Simulation summary

Ga<sub>2</sub>Fe<sub>5</sub>B<sub>2</sub> in #64 / DFT-r2SCAN / highest spin moment in any atom-centred sphere 2.54 μB / relative energy of the lowest-lying non-altermagnetic spin structure (lowest altermagnet taken as zero) -85 meV per magnetic atom
Rb2Ag2PuSe4 in C2/m / r²SCAN+rVV10 / highest spin moment in any atom-centred sphere 4.33 μB
CoVTe2 in P21/c / r²SCAN+rVV10 / highest spin moment in any atom-centred sphere 1.84 μB / relative energy of the lowest-lying non-altermagnetic spin structure (lowest altermagnet taken as zero) -58 meV per magnetic atom
K3MnCl7 in P4/mbm / r²SCAN+U+rVV10 / highest spin moment in any atom-centred sphere 3.14 μB / relative energy of the lowest-lying non-altermagnetic spin structure (lowest altermagnet taken as zero) -15 meV per magnetic atom
FeRuRh2 in P4/mmm / DFT-r2SCAN / highest spin moment in any atom-centred sphere 3.23 μB
BaMo(AsO4)2 in P-3 / r²SCAN+U / highest spin moment in any atom-centred sphere 1.15 μB
PdFeLaSb<sub>2</sub> in #11 / DFT-r2SCAN / highest spin moment in any atom-centred sphere 2.45 μB
GdP<sub>5</sub> in #11 / DFT-r2SCAN / highest spin moment in any atom-centred sphere 7.04 μB
V<sub>5</sub>MnCl<sub>12</sub> in #12 / r²SCAN+U+rVV10 / highest spin moment in any atom-centred sphere 4.47 μB
CrTi<sub>4</sub>Si<sub>3</sub> in #140 / DFT-r2SCAN / highest spin moment in any atom-centred sphere 2.05 μB
MnTl<sub>2</sub>GeTe<sub>4</sub> in #121 / r²SCAN+rVV10 / highest spin moment in any atom-centred sphere 4.37 μB
TiNiPt6 in P4/mmm / DFT-r2SCAN / highest spin moment in any atom-centred sphere 1.09 μB